tetragonal AlSc2Zr [#123] was studied in GGA-PBEsol, where its E_f equals -0.25 eV per atom. tetragonal MoGeP [#129] was studied in revTPSS (remark: doubtful: it includes the strain energy of another functional's geometry), where its E_f equals -0.16 eV per atom. Within GGA-PBEsol, PbZn3S4 [P-43m] is found to have an E_f of -0.58 eV per atom. As2Al2N3P [Pmm2] was studied in LDA (remark: doubtful: it includes the strain energy of another functional's geometry), where its E_f equals -0.20 eV per atom. tetragonal FeCoS2 [#115] was studied in SOGGA (remark: doubtful: it includes the strain energy of another functional's geometry), where its E_f equals -0.58 eV per atom. Within PET-MAD-S 1.6 (machine-learned potential), orthorhombic SrGe4Se5 [#71] is found to have an E_f of -0.55 eV per atom. Mn3HgS2Se2 [R3m] was studied in optB86b-vdW (remark: not the ground state; doubtful: it includes the strain energy of another functional's geometry), where its E_f equals -0.27 eV per atom. orthorhombic LiSb3O4I2 [#38] was studied in LDA (remark: doubtful: it includes the strain energy of another functional's geometry), where its E_f equals -1.50 eV per atom. cubic LiHfIrSn [#216] was studied in RPA@r²SCAN, where its E_f equals -0.81 eV per atom. Within LDA, monoclinic Sc2B2O4SeS [#8] (remark: doubtful: it includes the strain energy of another functional's geometry) is found to have an E_f of -2.59 eV per atom. rhombohedral In2PbBr6 [#146] was studied in PET-OMat-S+D3(BJ) (machine-learned potential), where its E_f equals -1.02 eV per atom. Within r²SCAN, Be2ZnCdTe4 [Pc] is found to have an E_f of -0.49 eV per atom. triclinic AsTeS2 [#1] was studied in rVV10, where its E_f equals -0.10 eV per atom. tetragonal Ag2ZnHfTe4 [#82] was studied in GGA-PBEsol, where its E_f equals -0.26 eV per atom. Within r²SCAN+D3(BJ)-ATM, WTeCl4 [P-1] is found to have an E_f of -0.87 eV per atom. Ga4AlN3Sb2 [R3m] was studied in LDA, where its E_f equals -0.52 eV per atom. tetragonal Mg4GaSn [#123] was studied in LDA, where its E_f equals -0.13 eV per atom. cubic CoMg [#221] was studied in GGA-PBEsol, where its E_f equals 0.32 eV per atom. rhombohedral Ti2CrMo3 [#166] was studied in MACE-MPA-0 (machine-learned potential), where its E_f equals 0.02 eV per atom. wolframite-type GaNbO4 was studied in optB88-vdW (remark: doubtful: it includes the strain energy of another functional's geometry), where its E_f equals -2.62 eV per atom. trigonal Al8P4As3Sb [#156] was studied in HSE, where its E_f equals -0.60 eV per atom. SrAg5 [F-43m] was studied in GGA-PBEsol, where its E_f equals -0.14 eV per atom. trigonal MgYCu2Si2 [#164] was studied in vdW-DF-C09 (remark: doubtful: it includes the strain energy of another functional's geometry), where its E_f equals -0.48 eV per atom. rhombohedral Pb2Sn2SeTe3 [#160] was studied in MACE-MPA-0 (machine-learned potential), where its E_f equals -0.40 eV per atom. Within vdW-DF3-opt2, tetragonal NbMoN [#129] is found to have an E_f of -0.94 eV per atom. Within GGA-PBEsol, HfTiCoNi [Amm2] is found to have an E_f of -0.40 eV per atom. Within LDA, Heusler FeCo2Sn [Fm-3m] is found to have an E_f of 0.00 eV per atom. tetragonal In3GaAs4 [#115] was studied in r²SCAN, where its E_f equals -0.39 eV per atom. monoclinic NbCdI4 [#12] was studied in BEEF-vdW, where its E_f equals -0.53 eV per atom. Within MS-B86bl, orthorhombic Sr2Zn3Ge [#25] is found to have an E_f of -0.34 eV per atom. rhombohedral MgSc2GeO6 [#146] was studied in LDA, where its E_f equals -3.22 eV per atom. orthorhombic Mg2CdTe2Se [#36] was studied in PET-OMAD-S (machine-learned potential), where its E_f equals -0.77 eV per atom.